DFT results

formula	space group	functional	net magnetization [μB per atom]
Ge6La4Mg7	C2/m	DFT-r2SCAN	0.06